gaseous BH2(SiMe3), name: (trimethylsilyl)borane by binary-encounter-Bethe (BEB) theory on Hartree-Fock orbitals with an ωB97M-V threshold (remark: not checked against measurements) => total cross section for ionization by electron impact at 10 eV 0.0448 Å², total cross section for ionization by electron impact at 12 eV 0.463 Å², total cross section for ionization by electron impact at 15 eV 1.76 Å², total cross section for ionization by electron impact at 20 eV 5.37 Å², total cross section for ionization by electron impact at 30 eV 10.4 Å², total cross section for ionization by electron impact at 50 eV 14.2 Å²
gaseous Re(O)Me, name: methyloxorhenium by binary-encounter-Bethe (BEB) theory on Hartree-Fock orbitals with an ωB97M-V threshold (remark: not checked against measurements; Hartree-Fock's electronic state may differ from DFT's) => total cross section for ionization by electron impact at 10 eV 0.198 Å², total cross section for ionization by electron impact at 12 eV 0.642 Å², total cross section for ionization by electron impact at 15 eV 1.55 Å², total cross section for ionization by electron impact at 20 eV 3.62 Å², total cross section for ionization by electron impact at 30 eV 6.47 Å², total cross section for ionization by electron impact at 50 eV 8.75 Å²
gaseous HSCH2CH2SH, name: 1,2-ethanedithiol by binary-encounter-Bethe (BEB) theory on Hartree-Fock orbitals with an ωB97M-V threshold (remark: not checked against measurements) => total cross section for ionization by electron impact at 10 eV 0.135 Å², total cross section for ionization by electron impact at 12 eV 0.886 Å², total cross section for ionization by electron impact at 15 eV 2.43 Å², total cross section for ionization by electron impact at 20 eV 5.39 Å², total cross section for ionization by electron impact at 30 eV 9.44 Å², total cross section for ionization by electron impact at 50 eV 12.6 Å²
gaseous POI, name: iodooxophosphorus by binary-encounter-Bethe (BEB) theory on Hartree-Fock orbitals with an ωB97M-V threshold (remark: not checked against measurements) => total cross section for ionization by electron impact at 10 eV 0.000717 Å², total cross section for ionization by electron impact at 12 eV 0.718 Å², total cross section for ionization by electron impact at 15 eV 2.07 Å², total cross section for ionization by electron impact at 20 eV 4.22 Å², total cross section for ionization by electron impact at 30 eV 6.99 Å², total cross section for ionization by electron impact at 50 eV 8.91 Å²
gaseous In(O2CH), name: (formato)indium by binary-encounter-Bethe (BEB) theory on Hartree-Fock orbitals with an ωB97M-V threshold (remark: not checked against measurements) => total cross section for ionization by electron impact at 10 eV 0.130 Å², total cross section for ionization by electron impact at 12 eV 0.494 Å², total cross section for ionization by electron impact at 15 eV 1.29 Å², total cross section for ionization by electron impact at 20 eV 2.75 Å², total cross section for ionization by electron impact at 30 eV 5.07 Å², total cross section for ionization by electron impact at 50 eV 7.44 Å²
gaseous RuH(PF3), name: hydrido(trifluorophosphine)ruthenium by binary-encounter-Bethe (BEB) theory on Hartree-Fock orbitals with an ωB97M-V threshold (remark: not checked against measurements; Hartree-Fock's electronic state may differ from DFT's) => total cross section for ionization by electron impact at 10 eV 0.286 Å², total cross section for ionization by electron impact at 12 eV 0.906 Å², total cross section for ionization by electron impact at 15 eV 2.15 Å², total cross section for ionization by electron impact at 20 eV 4.08 Å², total cross section for ionization by electron impact at 30 eV 7.40 Å², total cross section for ionization by electron impact at 50 eV 10.5 Å²
gaseous IrO2(OH)2, name: dihydroxodioxoiridium by binary-encounter-Bethe (BEB) theory on Hartree-Fock orbitals with an ωB97M-V threshold (remark: not checked against measurements; its ionization threshold is unsure; Hartree-Fock's electronic state may differ from DFT's) => total cross section for ionization by electron impact at 10 eV 0.00642 Å², total cross section for ionization by electron impact at 12 eV 0.109 Å², total cross section for ionization by electron impact at 15 eV 0.482 Å², total cross section for ionization by electron impact at 20 eV 1.96 Å², total cross section for ionization by electron impact at 30 eV 5.11 Å², total cross section for ionization by electron impact at 50 eV 8.30 Å²
gaseous TeBr2, name: tellurium dibromide by binary-encounter-Bethe (BEB) theory on Hartree-Fock orbitals with an ωB97M-V threshold (remark: not checked against measurements) => total cross section for ionization by electron impact at 10 eV 0.391 Å², total cross section for ionization by electron impact at 12 eV 1.08 Å², total cross section for ionization by electron impact at 15 eV 3.29 Å², total cross section for ionization by electron impact at 20 eV 6.67 Å², total cross section for ionization by electron impact at 30 eV 10.4 Å², total cross section for ionization by electron impact at 50 eV 12.8 Å²
gaseous LuOCl, name: chlorooxolutetium by binary-encounter-Bethe (BEB) theory on Hartree-Fock orbitals with an ωB97M-V threshold (remark: not checked against measurements; Hartree-Fock's electronic state may differ from DFT's) => total cross section for ionization by electron impact at 10 eV 0.0888 Å², total cross section for ionization by electron impact at 12 eV 0.534 Å², total cross section for ionization by electron impact at 15 eV 2.06 Å², total cross section for ionization by electron impact at 20 eV 4.20 Å², total cross section for ionization by electron impact at 30 eV 6.75 Å², total cross section for ionization by electron impact at 50 eV 8.89 Å²
gaseous PdS, name: palladium monosulfide by binary-encounter-Bethe (BEB) theory on Hartree-Fock orbitals with an ωB97M-V threshold (remark: not checked against measurements; Hartree-Fock's electronic state may differ from DFT's) => total cross section for ionization by electron impact at 10 eV 0.321 Å², total cross section for ionization by electron impact at 12 eV 1.11 Å², total cross section for ionization by electron impact at 15 eV 2.46 Å², total cross section for ionization by electron impact at 20 eV 4.54 Å², total cross section for ionization by electron impact at 30 eV 7.09 Å², total cross section for ionization by electron impact at 50 eV 8.93 Å²
gaseous ZnEt(tBu), name: (tert-butyl)(ethyl)zinc by binary-encounter-Bethe (BEB) theory on Hartree-Fock orbitals with an ωB97M-V threshold (remark: not checked against measurements) => total cross section for ionization by electron impact at 10 eV 0.382 Å², total cross section for ionization by electron impact at 12 eV 0.934 Å², total cross section for ionization by electron impact at 15 eV 2.62 Å², total cross section for ionization by electron impact at 20 eV 6.85 Å², total cross section for ionization by electron impact at 30 eV 13.0 Å², total cross section for ionization by electron impact at 50 eV 18.2 Å²
gaseous MoS2, name: molybdenum disulfide by binary-encounter-Bethe (BEB) theory on Hartree-Fock orbitals with an ωB97M-V threshold (remark: not checked against measurements; its ionization threshold is unsure; Hartree-Fock's electronic state may differ from DFT's) => total cross section for ionization by electron impact at 10 eV 0.364 Å², total cross section for ionization by electron impact at 12 eV 1.18 Å², total cross section for ionization by electron impact at 15 eV 3.34 Å², total cross section for ionization by electron impact at 20 eV 6.36 Å², total cross section for ionization by electron impact at 30 eV 9.79 Å², total cross section for ionization by electron impact at 50 eV 12.0 Å²
gaseous IrCl2Br2, name: dibromodichloroiridium by binary-encounter-Bethe (BEB) theory on Hartree-Fock orbitals with an ωB97M-V threshold (remark: not checked against measurements; its ionization threshold is unsure; Hartree-Fock's electronic state may differ from DFT's; a ground state's spin is unsure) => total cross section for ionization by electron impact at 10 eV 0.0354 Å², total cross section for ionization by electron impact at 12 eV 0.275 Å², total cross section for ionization by electron impact at 15 eV 2.23 Å², total cross section for ionization by electron impact at 20 eV 6.56 Å², total cross section for ionization by electron impact at 30 eV 12.3 Å², total cross section for ionization by electron impact at 50 eV 16.8 Å²
gaseous AlH3(NCMe), name: (acetonitrile)trihydridoaluminium by binary-encounter-Bethe (BEB) theory on Hartree-Fock orbitals with an ωB97M-V threshold (remark: not checked against measurements) => total cross section for ionization by electron impact at 10 eV 0.154 Å², total cross section for ionization by electron impact at 12 eV 1.07 Å², total cross section for ionization by electron impact at 15 eV 2.43 Å², total cross section for ionization by electron impact at 20 eV 4.76 Å², total cross section for ionization by electron impact at 30 eV 8.00 Å², total cross section for ionization by electron impact at 50 eV 10.2 Å²
gaseous Ru(allyl)I(CO)3, name: (allyl)tricarbonyliodoruthenium by binary-encounter-Bethe (BEB) theory on Hartree-Fock orbitals with an ωB97M-V threshold (remark: not checked against measurements; Hartree-Fock's electronic state may differ from DFT's) => total cross section for ionization by electron impact at 10 eV 1.12 Å², total cross section for ionization by electron impact at 12 eV 2.82 Å², total cross section for ionization by electron impact at 15 eV 5.51 Å², total cross section for ionization by electron impact at 20 eV 9.84 Å², total cross section for ionization by electron impact at 30 eV 17.0 Å², total cross section for ionization by electron impact at 50 eV 23.0 Å²
gaseous BF(NH3), name: amminefluoroboron by binary-encounter-Bethe (BEB) theory on Hartree-Fock orbitals with an ωB97M-V threshold (remark: not checked against measurements) => total cross section for ionization by electron impact at 10 eV 0.0621 Å², total cross section for ionization by electron impact at 12 eV 0.371 Å², total cross section for ionization by electron impact at 15 eV 0.971 Å², total cross section for ionization by electron impact at 20 eV 1.96 Å², total cross section for ionization by electron impact at 30 eV 3.78 Å², total cross section for ionization by electron impact at 50 eV 5.41 Å²